Simulation summary

[PBEsol] the 180° domain wall on (10-10) in R3c LiTaO3, the X wall, at -3% biaxial strain across the polar axis: wall width 2ξ of a tanh profile = 1.8 Å
[PBEsol] 180° polarization domain wall with (100) as its wall plane in ferroelectric tetragonal KNbO3, at -2% biaxial strain perpendicular to the polar axis (remark: the same calculation in r2SCAN+rVV10 missed its lab check): wall width 2ξ of a tanh profile = 2.0 Å